Formula, Space group, System, Functional, Result
HfV2SiC4, P3m1, -, HSE06, calculated energy band gap 0.00 eV
Ti2VSn, P4/mmm, on the lattice of Ti2TaSn, HSE06, average DOS within approximately ±0.2 eV of the Fermi level 0.554 states/eV per atom; mean Fermi speed 4.073 10⁵ m/s
Mg2Ni4AsP3, Amm2, [100]–[001] shear strain: +5.4%, LDA, average DOS within approximately ±0.2 eV of the Fermi level 0.416 states/eV per atom; ΔE vs. the undeformed cell 3.830 meV/atom; shearing stress 1.722 GPa
WMnFeAl, F-43m, under biaxial strain of -1% in the (001) plane, SevenNet-0 (machine-learned potential), volume per atom 12.7 Å^3/atom
Ag2HgSnS2Se2, Fmm2, -, BEEF-vdW, E_f -0.22 eV/atom
Rb2Cd2SSe2, C2/m, -, PBEsol, ΘD (elastic) 156.1 K
Zn5Se4Te, I-4m2, under biaxial strain of -2% in the (100) plane, Stillinger-Weber (force field), lowest q = 0 optical phonon frequency ν_opt (minus sign if imaginary) 51.91 cm⁻¹
Sr2SnO4, Cmce, -, r2SCAN, static dielectric constant 17.8